Computed values

| formula | space group | system | method | remark | result |
|---|---|---|---|---|---|
| GaIn2Zr | I4/mmm, tetragonal | - | DFT-LDA | - | N(E) within ~0.2 eV of E_F 0.291 states/eV per atom; ⟨v_F⟩ 7.367 10⁵ m/s; G_H 66.77 GPa; E_Hill 164.6 GPa; elastic modulus C11 174.3 GPa; elastic modulus C12 97.66 GPa |
| NiPtV6 | Pm-3, cubic | - | HSE06 hybrid DFT | - | N(E) within ~0.2 eV of E_F 0.900 states/eV per atom; G_H 114.9 GPa; E_Hill 296.7 GPa; elastic modulus C11 446.2 GPa; elastic modulus C12 131.6 GPa; elastic modulus C44 92.93 GPa |
| CuGaPt2 | I4/mmm, tetragonal | - | WC | - | N(E) within ~0.2 eV of E_F 0.255 states/eV per atom; ⟨v_F⟩ 9.496 10⁵ m/s |
| F6NaRh | R-3, rhombohedral | - | rMS-RPBEl | doubtful: it relaxed to a cell whose proportions differ from the given one's by over 8% | N(E) within ~0.2 eV of E_F 0.739 states/eV per atom; spin polarization near E_F -100 %; largest atomic spin magnetic moment 1.192 μ_B |
| Pd2Si3 | P63/mmc, hexagonal | lattice fixed to that of Ni2Si3 | r2SCAN meta-GGA | - | N(E) within ~0.2 eV of E_F 0.203 states/eV per atom |
| Hf2S | P63/mmc | - | optPBE-vdW | doubtful | N(E) within ~0.2 eV of E_F 0.483 states/eV per atom |
| AgRu2 | I4/mcm, tetragonal | - | r²SCAN+SOC | - | N(E) within ~0.2 eV of E_F 1.075 states/eV per atom |
| AsNi5 | Cmmm, orthorhombic | - | r2SCAN meta-GGA | - | N(E) within ~0.2 eV of E_F 1.001 states/eV per atom; spin polarization near E_F -50.06 %; largest atomic spin magnetic moment 0.480 μ_B |
| CuPt4 | I4/mmm, tetragonal | - | AM05 | - | N(E) within ~0.2 eV of E_F 1.518 states/eV per atom |
| HfNiSi2 | Pmn21, orthorhombic | - | HSE06 hybrid DFT | - | N(E) within ~0.2 eV of E_F 0.199 states/eV per atom |
| Ge2HfPt | P4/nmm, tetragonal | - | DFT-LDA | - | N(E) within ~0.2 eV of E_F 0.476 states/eV per atom |
| CTi6Zn2 | P4/mmm, tetragonal | - | WC | - | N(E) within ~0.2 eV of E_F 0.901 states/eV per atom |